At the r2SCAN+rVV10 level, fcc Cu(100) covered by A15 Cr₃Si(110), fit 3 shows an ideal work of separation (W_sep) of 4.18 J/m², a minimum distance across the interface d_min of 2.34 Å and a V_CPD of -0.463 eV.

At the r2SCAN level, cubic CoLa₈ in Fm-3m, #225 shows a formation energy from the elements of 0.00 eV atom⁻¹.

According to r2SCAN+rVV10 with HSE06 band edges, F-43m AlAs(110) on Pnma YScO3(100), fit 2 has a valence band discontinuity ΔE_v (positive if higher in the film) of 2.78 eV and a conduction band discontinuity ΔE_c (positive if higher in the film) of -1.54 eV.

According to r2SCAN+rVV10, pyrochlore Ca₂Nb₂O₇(110) covered by bcc Na(110) has a minimum distance across the interface d_min of 2.19 Å and a dipole-induced potential shift at the interface of -0.373 eV.

According to r2SCAN+rVV10, ML HfS₂ on an AuIn₂(111) electrode has an unrelaxed separation energy per unit area of 0.527 J/m², a sheet-to-surface distance of 2.61 Å, a contact work function of 4.20 eV and a vacuum level with the sheet relative to that without it of 0.886 eV.

At the r2SCAN+rVV10 with HSE06 band edges level, orthorhombic CrB(111) deposited on Ruddlesden-Popper Ba₂ZrS₄(001) (remark: this method failed a lab check: a barrier's change between two metals on one substrate) shows a Schottky barrier to the conduction band of -0.995 eV and a Schottky barrier to the valence band of 2.36 eV.

According to r2SCAN+rVV10 with HSE06 band edges, P-3m1 Nd2O2S(01-11) on I-42d CuGaS2(101) (remark: 4f levels left out) has a valence band discontinuity ΔE_v (positive if higher in the film) of -0.990 eV and a conduction band discontinuity ΔE_c (positive if higher in the film) of 0.718 eV.

At the r2SCAN+rVV10 level, rock-salt NaI(100) covered by trigonal TiTe₂(0001) shows a minimum distance across the interface d_min of 3.91 Å and a dipole-induced potential shift at the interface of 0.0660 eV.

At the r2SCAN+rVV10 with HSE06 band edges level, tetragonal MgF₂(110) with a tetragonal AgAlS₂(101) overlayer shows a valence band discontinuity ΔE_v (positive if higher in the film) of 5.15 eV and a conduction band discontinuity ΔE_c (positive if higher in the film) of -1.28 eV.

At the r2SCAN+rVV10 with HSE06 band edges level, orthorhombic PdF₄(100) with a Ruddlesden-Popper Ca₃Ti₂O₇(110) overlayer shows a valence band discontinuity ΔE_v (positive if higher in the film) of 1.30 eV and a conduction band discontinuity ΔE_c (positive if higher in the film) of 2.38 eV.

According to r2SCAN+rVV10, cubic Ge(111) covered by trigonal BaMg₂As₂(0001) has an ideal work of separation (W_sep) of 1.14 J/m², a minimum distance across the interface d_min of 2.54 Å and a dipole-induced potential shift at the interface of -1.16 eV.

According to r2SCAN+rVV10, cubic Ge(100) covered by tetragonal BiOI(001), fit 2 has an ideal work of separation (W_sep) of 0.279 J/m², a minimum distance across the interface d_min of 3.15 Å and a dipole-induced potential shift at the interface of -0.0318 eV.

According to r2SCAN+rVV10, cubic BaO(100) covered by MAX-phase Ti₂AlN(0001) (remark: this method failed a lab check: work of separation) has an ideal work of separation (W_sep) of 1.25 J/m².

At the a dielectric-dependent hybrid + spin-orbit coupling level, Sr0.5Pb0.5SnO3/Ba0.5Sr0.5Zr0.75Sn0.25O3 on SrHf0.75Ti0.25O3(001) shows a valence band discontinuity ΔE_v (positive if higher in the first layer) of 1.00 eV, a calculated E_g(first layer) of 3.32 eV and a calculated E_g(second layer) of 6.15 eV.

According to r2SCAN+rVV10, 4H SiC(0001)B covered by trigonal HfS₂(0001), fit 2 has an ideal work of separation (W_sep) of 0.792 J/m², a minimum distance across the interface d_min of 2.21 Å and a dipole-induced potential shift at the interface of 0.178 eV.

At the r2SCAN level, trigonal FeMn₄Ge₃ in P-31m, #162 shows a formation energy from the elements of -0.18 eV atom⁻¹.